First-principles data

Interstitial H in orthorhombic MgSiAsP (I212121) was studied in the study of a defect in DD-RSH-CAM (with r2SCAN's lattice and size correction), where its acceptor charge transition level (CTL) of the defect above E_V in DD-RSH-CAM equals 1.51 eV, its distance of the deepest charge transition level from the closer band edge, calculated with DD-RSH-CAM equals 0.53 eV, its H_i donor transition level below the CBM, calculated with DD-RSH-CAM equals 0.53 eV and its ΔE_form(H_i, q = +1, E_F = E_VBM) from DD-RSH-CAM with a H2(g) reservoir equals 0.25 eV. Interstitial H in monoclinic Ag2In2SiS6 (Cc) was studied in the study of a defect in DD-RSH-CAM (with r2SCAN's lattice and size correction), where its acceptor charge transition level (CTL) of the defect above E_V in DD-RSH-CAM equals 2.33 eV, its distance of the deepest charge transition level from the closer band edge, calculated with DD-RSH-CAM equals 0.45 eV, its H_i donor transition level below the CBM, calculated with DD-RSH-CAM equals 0.45 eV and its ΔE_form(H_i, q = +1, E_F = E_VBM) from DD-RSH-CAM with a H2(g) reservoir equals -0.35 eV. Interstitial H in Ca6N2Te3 (R-3c) was studied in the study of a defect in DD-RSH-CAM (on r2SCAN+rVV10's structures), where its acceptor charge transition level (CTL) of the defect above E_V in DD-RSH-CAM equals 2.46 eV, its distance of the deepest charge transition level from the closer band edge, calculated with DD-RSH-CAM equals 0.82 eV and its H_i donor transition level below the CBM, calculated with DD-RSH-CAM equals 0.82 eV. Ge on the As site in rhombohedral GeAs2Te4 (R-3m) was studied in a hydrogen-like model (on r2SCAN+rVV10's band mass) (remark: a hydrogen-like estimate), where its acceptor charge transition level (CTL) of the defect above E_V in DD-RSH-CAM equals 0.00 eV and its distance of the deepest charge transition level from the closer band edge, calculated with DD-RSH-CAM equals 0.00 eV.